Relaxed structures from a DFT study of trisilylamine adsorbed on hydroxylated β-Ga2O3(010), with 5.8 terminal OH and 5.8 bridging OH per nm²

They can include metastable forms and reference structures, such as a clean host or a free molecule. Learned potentials proposed many of the starting structures, and made any amorphous part.

A slab (Ga48H41NO88Si3), relaxed in r2SCAN+rVV10 with the first 64 atoms held:
181
Lattice="11.595 0 0 -2.9132 11.8541 0 0 0 33" pbc="T T F"
H 0.086 2.013 5
H 5.877 2.017 5.003
H 3.481 5.823 5.08
H 9.279 5.826 5.08
H 0.776 6.104 5.14
H 6.575 6.106 5.142
H 3.143 9.469 5.338
H 8.938 9.467 5.337
O 2.661 6.245 5.365
O 8.458 6.245 5.366
O -0.102 5.953 5.536
O 5.697 5.956 5.538
O 2.764 10.25 5.752
O 8.56 10.249 5.751
O -0.211 1.915 5.909
O 5.583 1.913 5.912
H -0.789 7.461 6.334
H 5.008 7.463 6.335
H 4.661 0.448 6.402
H 10.461 0.448 6.402
H -1.98 11.414 6.382
H 3.818 11.414 6.382
H 4.384 3.201 6.571
H 10.173 3.206 6.567
Ga 0.117 4.928 7.009
Ga 5.914 4.929 7.009
Ga 2.827 6.977 6.999
Ga 8.624 6.977 7
O 1.466 0.061 7.066
O 7.263 0.061 7.067
O -1.32 7.886 7.054
O 4.476 7.888 7.054
O 1.3 11.826 7.138
O 7.098 11.827 7.137
O 1.547 3.789 7.156
O 7.344 3.789 7.156
O 4.306 3.982 7.152
O 10.102 3.982 7.155
O 1.374 8.075 7.207
O 7.172 8.075 7.207
Ga 1.709 9.922 7.244
Ga 7.506 9.922 7.244
Ga 1.116 1.959 7.26
Ga 6.912 1.959 7.261
Ga 2.921 4.041 8.534
Ga 8.717 4.042 8.535
Ga 4.236 1.048 8.644
Ga 10.034 1.049 8.644
O 2.686 2.036 8.598
O 8.483 2.036 8.598
O 0.06 5.902 8.586
O 5.857 5.903 8.587
O 2.857 5.961 8.554
O 8.654 5.961 8.554
Ga -0.029 7.827 8.558
Ga 5.768 7.827 8.558
O 0.17 9.835 8.603
O 5.967 9.835 8.604
Ga -1.381 10.825 8.586
Ga 4.416 10.825 8.587
O 2.834 9.941 8.747
O 8.632 9.941 8.747
O 0.025 1.931 8.768
O 5.823 1.93 8.769
O 4.149 3.979 10.05
O 9.948 3.978 10.046
O -1.292 7.88 10.042
O 4.505 7.881 10.04
O 1.542 3.849 10.134
O 7.338 3.847 10.131
Ga -0.035 4.838 10.068
Ga 5.761 4.837 10.067
Ga 2.897 7.003 10.072
Ga 8.696 7.002 10.072
O 1.33 8.014 10.139
O 7.129 8.014 10.14
O 4.275 0.048 10.188
O 10.075 0.048 10.189
Ga 1.329 1.87 10.22
Ga 7.128 1.866 10.22
Ga 1.549 9.992 10.212
Ga 7.349 9.993 10.214
O -1.402 11.815 10.157
O 4.396 11.812 10.158
Ga 2.984 4.045 11.567
Ga 8.78 4.039 11.557
O 0.048 5.901 11.57
O 5.846 5.901 11.568
O 2.817 5.963 11.593
O 8.613 5.958 11.59
Ga -0.127 7.818 11.57
Ga 5.674 7.819 11.563
O 0.091 9.8 11.646
O 5.891 9.8 11.648
Ga 4.351 1.066 11.731
Ga 10.152 1.065 11.733
O 0.172 1.927 11.744
O 5.968 1.924 11.741
O 2.775 2.062 11.66
O 8.573 2.056 11.655
O 2.706 9.938 11.746
O 8.507 9.941 11.749
Ga -1.476 10.815 11.714
Ga 4.32 10.809 11.713
O 4.282 4.008 13.012
O 10.086 4 12.995
O -1.406 7.84 13.031
O 4.391 7.85 13.02
Ga 0.076 4.889 13.087
Ga 5.874 4.884 13.083
Ga 2.805 6.965 13.134
Ga 8.605 6.954 13.134
O 1.636 3.916 13.178
O 7.431 3.903 13.163
O 1.245 7.942 13.163
O 7.053 7.947 13.163
Ga 1.439 9.961 13.23
Ga 7.245 9.961 13.235
O 4.263 0.034 13.251
O 10.068 0.034 13.256
Ga 1.414 1.901 13.257
Ga 7.203 1.89 13.256
O -1.439 11.833 13.261
O 4.362 11.824 13.262
Ga 3.199 4 14.537
Ga 8.998 3.985 14.504
Ga -0.279 7.849 14.547
Ga 5.519 7.846 14.523
O 0.023 1.968 14.642
O 5.819 1.963 14.647
O 2.783 2.165 14.636
O 8.573 2.157 14.629
O 0.076 5.938 14.618
O 5.913 5.946 14.598
O 0.03 9.704 14.571
O 5.844 9.695 14.583
O 2.869 5.905 14.677
O 8.645 5.878 14.669
O 2.736 9.898 14.737
Ga 4.209 1.024 14.819
Ga 10.007 1.03 14.822
O 8.536 9.896 14.761
Ga -1.407 10.812 14.809
Ga 4.393 10.794 14.806
H 5.758 2.744 15.227
H 0.009 2.719 15.26
H -0.393 5.435 15.328
H 5.46 5.458 15.326
H 3.419 6.408 15.347
H 9.178 6.386 15.348
H 2.204 10.327 15.451
H 7.999 10.34 15.464
O 4.549 4.045 15.866
O 10.296 4.026 15.88
O 4.488 7.507 16.028
O -1.424 7.567 16.015
H 1.361 7.799 16.059
H -1.959 8.344 16.216
O 1.515 11.835 16.28
O 7.321 11.847 16.283
O -1.241 11.547 16.442
O 4.561 11.516 16.445
H 1.52 4.274 16.465
H 4.13 8.282 16.471
H 0.844 0.093 16.735
H 6.659 0.093 16.729
H 0.638 11.687 16.678
H 6.445 11.687 16.68
H 4.253 4.09 16.779
H 9.933 4.11 16.767
Si 1.187 7.715 17.539
Si 1.366 4.716 17.883
H 9.497 5.438 18.012
N 0.494 6.202 18.038
H 0.377 8.855 18.006
H 2.566 7.802 18.087
H 2.745 4.854 18.424
H 0.626 3.656 18.607
Si -1.077 6.188 18.793
H -1.548 7.571 19.001
H -0.966 5.495 20.102

A slab (Ga48H41NO88Si3), relaxed in r2SCAN+rVV10 with the first 64 atoms held:
181
Lattice="11.595 0 0 -2.9132 11.8541 0 0 0 33" pbc="T T F"
H 0.086 2.013 5
H 5.877 2.017 5.003
H 3.481 5.823 5.08
H 9.279 5.826 5.08
H 0.776 6.104 5.14
H 6.575 6.106 5.142
H 3.143 9.469 5.338
H 8.938 9.467 5.337
O 2.661 6.245 5.365
O 8.458 6.245 5.366
O -0.102 5.953 5.536
O 5.697 5.956 5.538
O 2.764 10.25 5.752
O 8.56 10.249 5.751
O -0.211 1.915 5.909
O 5.583 1.913 5.912
H -0.789 7.461 6.334
H 5.008 7.463 6.335
H 4.661 0.448 6.402
H 10.461 0.448 6.402
H -1.98 11.414 6.382
H 3.818 11.414 6.382
H 4.384 3.201 6.571
H 10.173 3.206 6.567
Ga 0.117 4.928 7.009
Ga 5.914 4.929 7.009
Ga 2.827 6.977 6.999
Ga 8.624 6.977 7
O 1.466 0.061 7.066
O 7.263 0.061 7.067
O -1.32 7.886 7.054
O 4.476 7.888 7.054
O 1.3 11.826 7.138
O 7.098 11.827 7.137
O 1.547 3.789 7.156
O 7.344 3.789 7.156
O 4.306 3.982 7.152
O 10.102 3.982 7.155
O 1.374 8.075 7.207
O 7.172 8.075 7.207
Ga 1.709 9.922 7.244
Ga 7.506 9.922 7.244
Ga 1.116 1.959 7.26
Ga 6.912 1.959 7.261
Ga 2.921 4.041 8.534
Ga 8.717 4.042 8.535
Ga 4.236 1.048 8.644
Ga 10.034 1.049 8.644
O 2.686 2.036 8.598
O 8.483 2.036 8.598
O 0.06 5.902 8.586
O 5.857 5.903 8.587
O 2.857 5.961 8.554
O 8.654 5.961 8.554
Ga -0.029 7.827 8.558
Ga 5.768 7.827 8.558
O 0.17 9.835 8.603
O 5.967 9.835 8.604
Ga -1.381 10.825 8.586
Ga 4.416 10.825 8.587
O 2.834 9.941 8.747
O 8.632 9.941 8.747
O 0.025 1.931 8.768
O 5.823 1.93 8.769
O 4.151 3.979 10.047
O -1.291 7.879 10.04
O 4.505 7.88 10.04
O 1.543 3.846 10.134
O 7.338 3.852 10.135
O 9.946 3.983 10.052
Ga -0.034 4.838 10.07
Ga 5.761 4.844 10.076
Ga 2.899 7 10.073
Ga 8.695 7.003 10.072
O 1.33 8.011 10.14
O 7.128 8.014 10.14
O 4.278 0.045 10.186
O 10.072 0.049 10.188
Ga 1.328 1.869 10.221
Ga 7.127 1.875 10.217
Ga 1.548 9.988 10.21
Ga 7.349 9.992 10.213
O -1.402 11.814 10.157
O 4.393 11.819 10.152
Ga 2.988 4.037 11.567
Ga 8.783 4.053 11.571
O 0.048 5.895 11.575
O 5.844 5.902 11.581
O 2.819 5.955 11.591
O 8.611 5.969 11.596
Ga -0.126 7.813 11.566
Ga 5.67 7.818 11.569
O 0.092 9.8 11.646
O 5.893 9.801 11.643
Ga 4.351 1.059 11.729
Ga 10.152 1.07 11.728
O 0.174 1.925 11.747
O 5.962 1.931 11.748
O 2.776 2.053 11.654
O 8.572 2.064 11.652
O 2.708 9.937 11.743
O 8.506 9.94 11.747
Ga -1.477 10.812 11.712
Ga 4.322 10.806 11.695
O 4.296 3.982 12.999
O 10.07 4.009 13.022
O -1.412 7.855 13.019
O 4.385 7.862 13.017
Ga 0.074 4.875 13.091
Ga 5.867 4.894 13.109
Ga 2.809 6.957 13.132
Ga 8.596 6.972 13.138
O 10.073 0.037 13.248
Ga 7.217 1.908 13.229
O 1.636 3.897 13.177
O 7.428 3.915 13.17
O 1.252 7.947 13.159
O 7.038 7.957 13.172
Ga 1.441 9.948 13.224
Ga 7.237 9.966 13.23
O 4.373 11.833 13.23
O 4.282 0.025 13.251
Ga 1.427 1.895 13.26
O -1.426 11.826 13.263
Ga 3.221 4.001 14.536
Ga 8.97 4.006 14.547
Ga -0.293 7.844 14.528
Ga 5.502 7.858 14.543
O 2.829 2.155 14.619
O 8.584 2.155 14.612
O 0.106 5.952 14.6
O 5.859 5.957 14.627
O 0.046 9.692 14.584
O 5.826 9.721 14.59
O 0.053 1.954 14.665
O 2.839 5.885 14.658
O 8.654 5.914 14.678
O 8.534 9.903 14.739
Ga 4.241 1.013 14.817
Ga 10.024 1.036 14.807
O 5.896 1.942 14.761
O 2.739 9.892 14.767
Ga -1.403 10.796 14.805
Ga 4.382 10.819 14.775
H -0.028 2.746 15.231
H 5.363 5.446 15.328
H -0.346 5.456 15.324
H 3.361 6.398 15.346
H 9.196 6.423 15.354
H 6.47 1.541 15.453
H 2.184 10.347 15.451
H 7.998 10.304 15.463
O 10.347 4.028 15.848
H 5.016 3.417 15.93
O 4.421 4.178 15.957
O -1.342 7.513 16.025
O 4.314 7.612 15.964
H 3.725 8.365 16.086
H 7.275 4.123 16.216
O 7.296 -0.001 16.276
H 7.042 7.808 16.259
O 1.518 11.813 16.28
O 7.276 11.851 16.277
O -1.215 11.513 16.444
H -1.712 8.285 16.463
H 0.917 0.148 16.726
H 0.631 11.672 16.664
H 6.407 11.742 16.693
H 10.07 4.126 16.764
H 3.557 11.725 16.765
Si 7.198 4.534 17.657
Si 6.79 7.497 17.701
H 3.444 5.999 17.8
N 6.179 5.891 17.946
H 8.597 4.878 18.036
H 8.127 7.618 18.341
H 5.863 8.498 18.267
H 6.739 3.344 18.405
Si 4.591 5.671 18.665
H 4.5 4.264 19.115
H 4.53 6.565 19.852

A slab (Ga48H41NO88Si3), relaxed in r2SCAN+rVV10 with the first 64 atoms held:
181
Lattice="11.595 0 0 -2.9132 11.8541 0 0 0 33" pbc="T T F"
H 0.086 2.013 5
H 5.877 2.017 5.003
H 3.481 5.823 5.08
H 9.279 5.826 5.08
H 0.776 6.104 5.14
H 6.575 6.106 5.142
H 3.143 9.469 5.338
H 8.938 9.467 5.337
O 2.661 6.245 5.365
O 8.458 6.245 5.366
O -0.102 5.953 5.536
O 5.697 5.956 5.538
O 2.764 10.25 5.752
O 8.56 10.249 5.751
O -0.211 1.915 5.909
O 5.583 1.913 5.912
H -0.789 7.461 6.334
H 5.008 7.463 6.335
H 4.661 0.448 6.402
H 10.461 0.448 6.402
H -1.98 11.414 6.382
H 3.818 11.414 6.382
H 4.384 3.201 6.571
H 10.173 3.206 6.567
Ga 0.117 4.928 7.009
Ga 5.914 4.929 7.009
Ga 2.827 6.977 6.999
Ga 8.624 6.977 7
O 1.466 0.061 7.066
O 7.263 0.061 7.067
O -1.32 7.886 7.054
O 4.476 7.888 7.054
O 1.3 11.826 7.138
O 7.098 11.827 7.137
O 1.547 3.789 7.156
O 7.344 3.789 7.156
O 4.306 3.982 7.152
O 10.102 3.982 7.155
O 1.374 8.075 7.207
O 7.172 8.075 7.207
Ga 1.709 9.922 7.244
Ga 7.506 9.922 7.244
Ga 1.116 1.959 7.26
Ga 6.912 1.959 7.261
Ga 2.921 4.041 8.534
Ga 8.717 4.042 8.535
Ga 4.236 1.048 8.644
Ga 10.034 1.049 8.644
O 2.686 2.036 8.598
O 8.483 2.036 8.598
O 0.06 5.902 8.586
O 5.857 5.903 8.587
O 2.857 5.961 8.554
O 8.654 5.961 8.554
Ga -0.029 7.827 8.558
Ga 5.768 7.827 8.558
O 0.17 9.835 8.603
O 5.967 9.835 8.604
Ga -1.381 10.825 8.586
Ga 4.416 10.825 8.587
O 2.834 9.941 8.747
O 8.632 9.941 8.747
O 0.025 1.931 8.768
O 5.823 1.93 8.769
O 4.151 3.98 10.049
O -1.291 7.877 10.042
O 4.506 7.884 10.039
O 1.543 3.849 10.131
O 7.339 3.85 10.136
O 9.947 3.982 10.054
Ga -0.035 4.842 10.075
Ga 5.763 4.84 10.073
Ga 2.901 7.005 10.069
Ga 8.695 7.002 10.071
O 1.331 8.011 10.14
O 7.127 8.014 10.139
O 4.277 0.046 10.187
O 10.073 0.049 10.188
Ga 1.329 1.872 10.213
Ga 7.127 1.872 10.223
Ga 1.55 9.989 10.214
Ga 7.343 9.993 10.209
O -1.402 11.816 10.152
O 4.393 11.816 10.157
Ga 8.783 4.044 11.574
Ga 2.986 4.05 11.566
O 0.046 5.893 11.587
O 5.841 5.902 11.576
O 2.818 5.968 11.588
O 8.611 5.961 11.59
Ga -0.124 7.81 11.568
Ga 5.671 7.821 11.566
O 0.096 9.792 11.645
O 5.887 9.81 11.645
Ga 4.36 1.062 11.729
Ga 10.147 1.064 11.731
O 0.167 1.93 11.738
O 5.971 1.927 11.748
O 2.779 2.055 11.65
O 8.573 2.063 11.658
O 2.707 9.939 11.75
O 8.501 9.941 11.741
Ga -1.475 10.797 11.695
Ga 4.316 10.817 11.714
O 4.278 4.004 13.015
O 10.081 3.998 13.025
O -1.415 7.856 13.018
O 4.381 7.865 13.016
Ga 0.08 4.869 13.108
Ga 5.866 4.888 13.097
Ga 2.803 6.968 13.129
Ga 8.59 6.974 13.122
O 4.272 0.029 13.249
Ga 1.432 1.885 13.216
O 1.648 3.911 13.15
O 7.428 3.912 13.184
O 1.241 7.946 13.173
O 7.034 7.956 13.15
Ga 1.443 9.957 13.239
Ga 7.234 9.969 13.224
O -1.416 11.814 13.236
O 10.073 0.046 13.262
Ga 7.215 1.903 13.266
O 4.363 11.834 13.263
Ga 3.172 4.002 14.532
Ga 9.002 4.011 14.548
Ga -0.302 7.841 14.532
Ga 5.498 7.858 14.526
O 0.071 2.002 14.641
O 2.775 2.148 14.627
O 8.603 2.167 14.623
O 0.081 5.936 14.625
O 5.891 5.961 14.611
O 0.038 9.695 14.597
O 5.845 9.704 14.587
O 5.833 1.957 14.669
O 2.859 5.912 14.665
O 8.627 5.922 14.659
O 8.539 9.879 14.734
Ga 4.216 1.025 14.81
Ga 10.043 1.062 14.823
O 2.743 9.909 14.752
Ga -1.412 10.801 14.784
Ga 4.4 10.813 14.811
H 5.721 2.767 15.208
H -0.405 5.455 15.34
H 5.435 5.477 15.339
H 9.164 6.428 15.336
H 3.387 6.414 15.352
H 7.999 10.3 15.443
H 0.581 1.942 15.462
H 2.206 10.323 15.47
O 4.532 4.039 15.845
O 10.156 4.14 16.018
O -1.359 7.526 16.029
O 4.448 7.54 16.026
H 1.495 4.135 16.112
O 10.279 0.021 16.287
O 1.474 11.841 16.279
H -1.77 8.312 16.401
H 4.045 8.323 16.411
O 4.603 11.547 16.44
O -1.344 11.68 16.362
H 6.743 0.202 16.71
H 4.208 3.927 16.748
H 0.598 11.695 16.673
H 6.488 11.727 16.684
H -2.235 11.776 16.731
H 9.736 4.532 16.79
Si 1.229 3.796 17.541
H 0.638 2.441 17.602
H 0.324 4.833 18.087
H 2.71 6.421 18.088
H 4.861 2.263 18.366
N 2.723 3.825 18.43
H 2.703 1.212 18.745
H 4.758 5.413 18.94
Si 3.537 2.4 19.025
Si 3.275 5.388 18.988
H 2.833 5.649 20.381
H 3.768 2.543 20.485

A slab (Ga48H41NO88Si3), relaxed in r2SCAN+rVV10 with the first 64 atoms held:
181
Lattice="11.595 0 0 -2.9132 11.8541 0 0 0 33" pbc="T T F"
H 0.086 2.013 5
H 5.877 2.017 5.003
H 3.481 5.823 5.08
H 9.279 5.826 5.08
H 0.776 6.104 5.14
H 6.575 6.106 5.142
H 3.143 9.469 5.338
H 8.938 9.467 5.337
O 2.661 6.245 5.365
O 8.458 6.245 5.366
O -0.102 5.953 5.536
O 5.697 5.956 5.538
O 2.764 10.25 5.752
O 8.56 10.249 5.751
O -0.211 1.915 5.909
O 5.583 1.913 5.912
H -0.789 7.461 6.334
H 5.008 7.463 6.335
H 4.661 0.448 6.402
H 10.461 0.448 6.402
H -1.98 11.414 6.382
H 3.818 11.414 6.382
H 4.384 3.201 6.571
H 10.173 3.206 6.567
Ga 0.117 4.928 7.009
Ga 5.914 4.929 7.009
Ga 2.827 6.977 6.999
Ga 8.624 6.977 7
O 1.466 0.061 7.066
O 7.263 0.061 7.067
O -1.32 7.886 7.054
O 4.476 7.888 7.054
O 1.3 11.826 7.138
O 7.098 11.827 7.137
O 1.547 3.789 7.156
O 7.344 3.789 7.156
O 4.306 3.982 7.152
O 10.102 3.982 7.155
O 1.374 8.075 7.207
O 7.172 8.075 7.207
Ga 1.709 9.922 7.244
Ga 7.506 9.922 7.244
Ga 1.116 1.959 7.26
Ga 6.912 1.959 7.261
Ga 2.921 4.041 8.534
Ga 8.717 4.042 8.535
Ga 4.236 1.048 8.644
Ga 10.034 1.049 8.644
O 2.686 2.036 8.598
O 8.483 2.036 8.598
O 0.06 5.902 8.586
O 5.857 5.903 8.587
O 2.857 5.961 8.554
O 8.654 5.961 8.554
Ga -0.029 7.827 8.558
Ga 5.768 7.827 8.558
O 0.17 9.835 8.603
O 5.967 9.835 8.604
Ga -1.381 10.825 8.586
Ga 4.416 10.825 8.587
O 2.834 9.941 8.747
O 8.632 9.941 8.747
O 0.025 1.931 8.768
O 5.823 1.93 8.769
O 4.151 3.977 10.045
O -1.293 7.88 10.039
O 4.505 7.88 10.042
O 1.541 3.846 10.131
O 7.339 3.849 10.134
O 9.946 3.979 10.05
Ga -0.036 4.837 10.067
Ga 5.762 4.838 10.069
Ga 2.899 7.003 10.072
Ga 8.694 7.003 10.072
O 1.331 8.014 10.14
O 7.127 8.014 10.14
O 4.277 0.048 10.189
O 10.072 0.049 10.188
Ga 1.329 1.866 10.219
Ga 7.127 1.87 10.221
Ga 1.551 9.993 10.214
Ga 7.346 9.992 10.212
O -1.402 11.812 10.157
O 4.395 11.815 10.158
Ga 2.981 4.039 11.556
Ga 8.781 4.045 11.568
O 0.048 5.901 11.568
O 5.845 5.901 11.57
O 2.816 5.958 11.589
O 8.613 5.963 11.593
Ga -0.124 7.819 11.563
Ga 5.67 7.819 11.57
O 0.093 9.8 11.648
O 5.888 9.8 11.647
Ga 4.354 1.065 11.733
Ga 10.148 1.066 11.731
O 0.17 1.923 11.741
O 5.969 1.927 11.744
O 2.775 2.056 11.655
O 8.572 2.063 11.66
O 2.709 9.941 11.75
O 8.504 9.938 11.746
Ga -1.478 10.809 11.712
Ga 4.321 10.814 11.715
O 4.288 4 12.995
O 10.078 4.008 13.013
O -1.408 7.849 13.02
O 4.391 7.841 13.031
Ga 0.075 4.884 13.083
Ga 5.872 4.889 13.087
Ga 2.807 6.955 13.133
Ga 8.601 6.965 13.134
O 1.633 3.903 13.163
O 7.432 3.916 13.178
O 1.254 7.947 13.163
O 7.041 7.942 13.163
Ga 1.447 9.961 13.235
Ga 7.236 9.961 13.23
O 4.269 0.034 13.256
O 10.06 0.035 13.252
Ga 1.405 1.89 13.255
Ga 7.211 1.9 13.257
O -1.436 11.824 13.262
O 4.358 11.833 13.262
Ga 3.199 3.985 14.503
Ga 8.995 4 14.537
Ga -0.28 7.846 14.523
Ga 5.517 7.849 14.547
O 0.02 1.964 14.646
O 5.82 1.968 14.642
O 2.774 2.156 14.629
O 8.579 2.164 14.636
O 0.113 5.946 14.599
O 5.87 5.938 14.618
O 0.045 9.695 14.583
O 5.827 9.704 14.571
O 2.846 5.878 14.667
O 8.665 5.905 14.677
O 8.533 9.898 14.737
Ga 4.208 1.03 14.821
Ga 10.005 1.024 14.82
O 2.738 9.897 14.761
Ga -1.405 10.795 14.806
Ga 4.39 10.813 14.81
H -0.04 2.744 15.228
H 5.804 2.719 15.259
H 5.402 5.436 15.329
H -0.34 5.459 15.328
H 3.377 6.385 15.347
H 9.214 6.409 15.348
H 2.201 10.342 15.464
H 8.001 10.326 15.452
O 4.495 4.025 15.879
O 10.343 4.046 15.868
O -1.312 7.508 16.028
O 4.369 7.571 16.013
H 7.153 7.793 16.062
H 3.832 8.348 16.207
O 1.523 11.847 16.282
O 7.313 11.836 16.28
O -1.238 11.517 16.444
O 4.556 11.548 16.442
H 7.318 4.275 16.462
H -1.67 8.283 16.47
H 0.86 0.092 16.729
H 6.64 0.093 16.735
H 0.648 11.687 16.68
H 6.437 11.687 16.68
H 4.129 4.1 16.766
H 10.046 4.084 16.781
Si 6.978 7.698 17.542
Si 7.131 4.699 17.882
H 3.667 5.456 17.986
N 6.268 6.191 18.032
H 6.181 8.845 18.016
H 8.359 7.764 18.089
H 8.496 4.814 18.461
H 6.362 3.636 18.572
Si 4.693 6.188 18.777
H 4.237 7.575 18.995
H 4.788 5.483 20.081
